Q: What does PET-OMat-S (machine-learned potential) give for Sr2CuPd3P4 (P-4m2) (-1.5% biaxial strain in the (001) plane)?
A: The ΔE vs. the undeformed cell is 3.160 meV per atom and the mean in-plane normal stress in the tension-positive convention is -1.848 GPa.

Q: What does PBEsol give for PtCu3 (P4/nmm) (-2.4% biaxial strain in the (001) plane) (remark: doubtful)?
A: The ΔE vs. the undeformed cell is 6.396 meV per atom.

Task: estimate the WC result for Te (P3121) (+3.6% shear strain between [11-20] and [1-100]).
Answer: ΔE vs. the undeformed cell 2.759 meV per atom and shearing stress 0.763 GPa

Task: estimate the MACE-MPA-0 (machine-learned potential) result for MgCdZn2O4 (R3m) (+3% biaxial strain in the (11-20) plane).
Answer: ΔE vs. the undeformed cell 13.62 meV per atom and mean in-plane normal stress in the tension-positive convention 5.412 GPa

Task: estimate the PET-MAD-S 1.6 (machine-learned potential) result for In2Al2BP5 (Cm) (-2.4% biaxial strain in the (010) plane).
Answer: ΔE vs. the undeformed cell 13.69 meV per atom and mean in-plane normal stress in the tension-positive convention -4.579 GPa

Task: estimate the MACE-MPA-0 (machine-learned potential) result for MoCrPt6 (P4/mmm) (+1% biaxial strain in the (100) plane).
Answer: ΔE vs. the undeformed cell 3.139 meV per atom and mean in-plane normal stress in the tension-positive convention 3.183 GPa

Task: estimate the PET-OMAD-S+D3(BJ) (machine-learned potential) result for PbFCl-type BiOBr (-1.5% biaxial strain in the (001) plane) (remark: doubtful: it relaxed to a cell whose proportions differ from the given one's by over 8%).
Answer: ΔE vs. the undeformed cell 4.200 meV per atom and mean in-plane normal stress in the tension-positive convention -2.191 GPa

Task: estimate the PET-OMAD-S (machine-learned potential) result for La2Al2Pb3Ge (P3m1) (+0.8% uniaxial strain along [11-20]).
Answer: ΔE vs. the undeformed cell 0.048 meV per atom and σ_uniaxial (tensile > 0) 0.132 GPa

Q: What does SevenNet-l3i5 (machine-learned potential) give for Pt2AuCu2Pd3 (C2/m) (+1.2% uniaxial strain along [010])?
A: The ΔE vs. the undeformed cell is 0.453 meV per atom and the σ_uniaxial (tensile > 0) is 0.821 GPa.

Task: estimate the PBEsol result for InAl3Sb3As (P3m1) (+2% biaxial strain in the (11-20) plane, other dimensions held).
Answer: ΔE vs. the undeformed cell 8.679 meV per atom and mean in-plane normal stress in the tension-positive convention 2.334 GPa

Task: estimate the SevenNet-l3i5 (machine-learned potential) result for Ti4Mn3Pd (P4/mmm) (+1.6% uniaxial strain along [110]).
Answer: ΔE vs. the undeformed cell 1.565 meV per atom and σ_uniaxial (tensile > 0) 2.243 GPa

Q: What does PET-MAD-S 1.6 (machine-learned potential) give for NbPtCu4 (F-43m) (+1.2% biaxial strain in the (001) plane)?
A: The ΔE vs. the undeformed cell is 3.462 meV per atom and the mean in-plane normal stress in the tension-positive convention is 3.586 GPa.